| Crystal | System | Method | Remark | Result |
|---|---|---|---|---|
| the gas-phase reaction AsH2Cl → AsH2 + Cl | - | a collision-limit estimate on ωB97M-V//PBE0-D3(BJ) | not checked against measurements | common logarithm of an upper bound on the high-pressure-limit rate constant in s⁻¹ at 200 °C -17.6; common logarithm of an upper bound on the high-pressure-limit rate constant in s⁻¹ at 300 °C -11.7; common logarithm of an upper bound on the high-pressure-limit rate constant in s⁻¹ at 400 °C -7.6 |
| the gas-phase reaction AlMe2Cl(NH2Me) → AlMe2Cl + MeNH2 | - | a collision-limit estimate on r2SCAN-D4//PBE0-D3(BJ) | not checked against measurements | common logarithm of an upper bound on the high-pressure-limit rate constant in s⁻¹ at 200 °C 4.1; common logarithm of an upper bound on the high-pressure-limit rate constant in s⁻¹ at 300 °C 6.5; common logarithm of an upper bound on the high-pressure-limit rate constant in s⁻¹ at 400 °C 8.2 |
| gas-phase reaction Ge(NMe2)(OiPr)3 → Ge(NMe2)(OiPr)2 + OiPr | - | a collision-limit estimate on ωB97M(2)//PBE0-D3(BJ) | not checked against measurements | common logarithm of an upper bound on the high-pressure-limit rate constant in s⁻¹ at 200 °C -22.7; common logarithm of an upper bound on the high-pressure-limit rate constant in s⁻¹ at 300 °C -15.1; common logarithm of an upper bound on the high-pressure-limit rate constant in s⁻¹ at 400 °C -9.7 |
| the gas-phase reaction CoCl(CO)4 → CoCl(CO)3 + CO | - | a collision-limit estimate on PBE0-D3(BJ) | not checked against measurements; a ground state's spin is unsure; at the collision or kT/h limit | common logarithm of an upper bound on the high-pressure-limit rate constant in s⁻¹ at 200 °C 13.0; common logarithm of an upper bound on the high-pressure-limit rate constant in s⁻¹ at 300 °C 13.1; common logarithm of an upper bound on the high-pressure-limit rate constant in s⁻¹ at 400 °C 13.1 |
| gas-phase reaction Hf(OMe)4(OMe2) → Hf(OMe)4 + Me2O | - | a collision-limit estimate on ωB97M(2)//PBE0-D3(BJ) | not checked against measurements | common logarithm of an upper bound on the high-pressure-limit rate constant in s⁻¹ at 200 °C 11.9; common logarithm of an upper bound on the high-pressure-limit rate constant in s⁻¹ at 300 °C 12.8 |
| gas-phase reaction InMe2(StBu) → InMe2 + StBu | - | a collision-limit estimate on ωB97M-V//PBE0-D3(BJ) | not checked against measurements | common logarithm of an upper bound on the high-pressure-limit rate constant in s⁻¹ at 200 °C -15.3; common logarithm of an upper bound on the high-pressure-limit rate constant in s⁻¹ at 300 °C -9.3; common logarithm of an upper bound on the high-pressure-limit rate constant in s⁻¹ at 400 °C -5.0 |
| gas-phase reaction AlMeCl2(NMe3) → AlMeCl2 + NMe3 | - | a collision-limit estimate on CCSD(T)//PBE0-D3(BJ) | not checked against measurements | common logarithm of an upper bound on the high-pressure-limit rate constant in s⁻¹ at 200 °C 1.3; common logarithm of an upper bound on the high-pressure-limit rate constant in s⁻¹ at 300 °C 4.3; common logarithm of an upper bound on the high-pressure-limit rate constant in s⁻¹ at 400 °C 6.4 |
| gas-phase reaction Zn(acac)2(PMe3) → Zn(acac)2 + PMe3 | acac: acetylacetonato | a collision-limit estimate on ωB97M(2)//PBE0-D3(BJ) | not checked against measurements | common logarithm of an upper bound on the high-pressure-limit rate constant in s⁻¹ at 200 °C 12.6 |
| gas-phase reaction [Ca(NMe2)2]2 → 2 Ca(NMe2)2 | - | a collision-limit estimate on CCSD(T)//PBE0-D3(BJ) | not checked against measurements | common logarithm of an upper bound on the high-pressure-limit rate constant in s⁻¹ at 200 °C -13.3; common logarithm of an upper bound on the high-pressure-limit rate constant in s⁻¹ at 300 °C -7.6; common logarithm of an upper bound on the high-pressure-limit rate constant in s⁻¹ at 400 °C -3.7 |
| gas-phase reaction Al(allyl)3 → Al(allyl)2 + allyl | - | a collision-limit estimate on ωB97M-V//PBE0-D3(BJ) | not checked against measurements | common logarithm of an upper bound on the high-pressure-limit rate constant in s⁻¹ at 200 °C -11.1; common logarithm of an upper bound on the high-pressure-limit rate constant in s⁻¹ at 300 °C -5.8; common logarithm of an upper bound on the high-pressure-limit rate constant in s⁻¹ at 400 °C -2.0 |
| gas-phase reaction SeHF → SeH + F | - | a collision-limit estimate on ωB97M(2)//PBE0-D3(BJ) | not checked against measurements | common logarithm of an upper bound on the high-pressure-limit rate constant in s⁻¹ at 200 °C -19.7; common logarithm of an upper bound on the high-pressure-limit rate constant in s⁻¹ at 300 °C -13.5; common logarithm of an upper bound on the high-pressure-limit rate constant in s⁻¹ at 400 °C -9.2 |
| gas-phase reaction InH3(AsH3) → InH3 + AsH3 | - | a collision-limit estimate on ωB97M(2)//PBE0-D3(BJ) | not checked against measurements | common logarithm of an upper bound on the high-pressure-limit rate constant in s⁻¹ at 200 °C 12.0; common logarithm of an upper bound on the high-pressure-limit rate constant in s⁻¹ at 300 °C 12.6; common logarithm of an upper bound on the high-pressure-limit rate constant in s⁻¹ at 400 °C 13.0 |